DFT-r2SCAN predicts that the (0001) surface of CoPd (R-3m) (8.4 Å film) has a work function of 4.9 eV.